Simulation summary

[rev-vdW-DF2] NH2 adsorbed on Rh(111) precovered with 7.0 Cl per nm², 1.01 nm² cell: shortest N–Rh bond length between adsorbate and surface = 2.01 angstrom, length of the N–H bond in the adsorbed state = 1.03 angstrom